First-principles data

| Formula | Symmetry | Method | Result |
|---|---|---|---|
| CdBeSe2 | Pmn21 | DFT-r2SCAN | average Bader charge of Cd 0.81 e; average Bader charge of Be 1.64 e; average Bader charge of Se -1.22 e |
| LaY3S4 | Cmmm | DFT-r2SCAN | average Bader charge of La 1.49 e; average Bader charge of Y 1.75 e; average Bader charge of S -1.68 e |
| FeCo2ZnC | C2/m | DFT-r2SCAN | average Bader charge of Fe 0.53 e; average Bader charge of Co 0.32 e; average Bader charge of Zn 0.17 e; average Bader charge of C -1.34 e |
| Cu5Au2Ge | I4/mmm | DFT-r2SCAN | average Bader charge of Cu 0.17 e; average Bader charge of Au -0.39 e; average Bader charge of Ge -0.05 e |
| Hf4MoS | C2/m | DFT-r2SCAN | average Bader charge of Hf 0.86 e; average Bader charge of Mo -1.70 e; average Bader charge of S -1.73 e |
| CsTiPSe5 | P-1 | r2SCAN+rVV10 | average Bader charge of Cs 0.80 e; average Bader charge of Ti 1.72 e; average Bader charge of P 0.51 e; average Bader charge of Se -0.61 e |
| FeCoPd2 | Cm | DFT-r2SCAN | average Bader charge of Fe 0.60 e; average Bader charge of Co 0.27 e; average Bader charge of Pd -0.43 e |
| Zr5Co2Au | I4/mcm | DFT-r2SCAN | average Bader charge of Zr 1.21 e; average Bader charge of Co -1.89 e; average Bader charge of Au -2.25 e |